First-principles data

| crystal | system | theory | remark | N 1s chemical shift due to initial-state effects, relative to the same atom in the defect-free system [eV] | final-state (screening) contribution to the N 1s binding energy shift relative to the same atom in the defect-free structure [eV] |
|---|---|---|---|---|---|
| Al$_2$O$_3$/Al$_{0.25}$Ga$_{0.75}$N(0001) stack | N atom (bonded to 1 Al at 1.87 Å and 3 Ga at 1.94 to 1.97 Å; 3.3 Å from the defect's centre; 6.1 Å into the Al0.25Ga0.75N from the interface at the N face (000-1) of Al0.25Ga0.75N) at an N vacancy (charge 0; spin moment 1 μB; 6.1 Å into the Al0.25Ga0.75N from the interface at the N face (000-1) of Al0.25Ga0.75N) in a stack | PBEsol ΔSCF on HSE06 geometries | atoms' shifts narrowly missed their lab check; one small model of the interface; the glass has partly ordered | -0.13 | -0.14 |